DFT results

1. Rb2TaNiS4 (space group Fddd): r2SCAN+rVV10 site-projected magnetic moment of Ni 0.82 μB, site-projected magnetic moment of S 0.03 μB
2. HfCo12B6 (space group R-3m): DFT (r2SCAN) site-projected magnetic moment of Hf -0.17 μB, site-projected magnetic moment of B -0.06 μB
3. rhombohedral Na9FeMo6O24 (space group No. 148): r2SCAN+U site-projected magnetic moment of Fe 4.03 μB
4. tetragonal Cu2PaF8 (space group No. 121): DFT (r2SCAN) site-projected magnetic moment of Cu 0.46 μB, site-projected magnetic moment of Pa -0.05 μB
5. tetragonal Cs2RhBr2F4 (space group No. 139): r2SCAN+rVV10 site-projected magnetic moment of Rh 0.61 μB, site-projected magnetic moment of F 0.06 μB
6. trigonal RbGaPaCl6 (space group No. 163): r2SCAN+rVV10 site-projected magnetic moment of Pa 0.93 μB
7. Ce2CrRhP2O2 (space group P-4m2): DFT (r2SCAN) site-projected magnetic moment of Cr 2.39 μB, site-projected magnetic moment of Rh -0.23 μB, site-projected magnetic moment of P -0.12 μB
8. Pd2Pt3Ag (space group P4/mmm): DFT (r2SCAN) site-projected magnetic moment of Pd 0.32 μB
9. Fe3Pt (space group I4/mmm): DFT (r2SCAN) site-projected magnetic moment of Pt 0.44 μB; vs measured: Fe3Pt (ordered fcc, Pm-3m): ordered moment 0.5 μB (for Pt)
10. trigonal MnPd2O6 (space group No. 162): r2SCAN+rVV10 site-projected magnetic moment of Mn 2.55 μB
11. C12H12AgCuN3O7 (space group P-1): r2SCAN+rVV10 site-projected magnetic moment of Cu 0.66 μB
12. rhombohedral CrTi4Se8 (space group No. 166): DFT (r2SCAN) site-projected magnetic moment of Cr 3.60 μB
13. monoclinic Co2Ni4Zn (space group No. 12): DFT (r2SCAN) site-projected magnetic moment of Co 1.95 μB, site-projected magnetic moment of Zn -0.04 μB
14. tetragonal Cs3CuBr5 (space group No. 97): r2SCAN+U+rVV10 site-projected magnetic moment of Cu 0.52 μB
15. Tl2PbNi2O6 (space group C2/m): r2SCAN+U site-projected magnetic moment of Tl -0.08 μB, site-projected magnetic moment of Ni 1.62 μB
16. tetragonal Ta6MoCr (space group No. 139): DFT (r2SCAN) site-projected magnetic moment of Mo 0.09 μB, site-projected magnetic moment of Cr 1.48 μB
17. rhombohedral MgRh2RuO6 (space group No. 146): DFT (r2SCAN) site-projected magnetic moment of Ru 1.08 μB
18. orthorhombic SrCaGa (space group No. 62): DFT (r2SCAN) site-projected magnetic moment of Sr 0.07 μB, site-projected magnetic moment of Ca 0.09 μB, site-projected magnetic moment of Ga 0.34 μB
19. monoclinic Rb3LaCe2S6 (space group No. 12): r2SCAN+rVV10 site-projected magnetic moment of Ce 0.99 μB
20. trigonal Rb3Eu(PO4)2 (space group No. 164): DFT (r2SCAN) site-projected magnetic moment of Eu 5.98 μB
21. hexagonal HfFe3B2 (space group No. 191): DFT (r2SCAN) site-projected magnetic moment of Hf -0.26 μB, site-projected magnetic moment of Fe 1.66 μB, site-projected magnetic moment of B -0.12 μB
22. tetragonal VNiRhPd (space group No. 119): DFT (r2SCAN) site-projected magnetic moment of V -0.76 μB, site-projected magnetic moment of Ni 0.61 μB, site-projected magnetic moment of Rh 0.36 μB, site-projected magnetic moment of Pd 0.15 μB
23. cubic MoFe4Cu (space group No. 216): DFT (r2SCAN) site-projected magnetic moment of Mo -1.30 μB, site-projected magnetic moment of Fe 2.27 μB
24. tetragonal Na2WF6 (space group No. 136): r2SCAN+U site-projected magnetic moment of W 0.93 μB